Computed values

We ran GGA-PBEsol on the band of the torsion of OH bonded to Hf (one mode per cell) at the reacting site before the step O-H* + O-Hf(OH)3* → (O)2Hf(OH)2* + H2O (earlier: HfCl4 binds at O-H and loses Cl as HCl, then H2O replaces the grafted group's Cl with OH, releasing HCl (three times)) on amorphous SiO2 with 4.1 OH per nm² (1.5 nm² cell) (remark: such values missed their lab check in r2SCAN+rVV10; one small patch, and a learned potential made the glass; less sure, as it couples to atoms that were held) and found that its harmonic frequency ω is 518 cm⁻¹.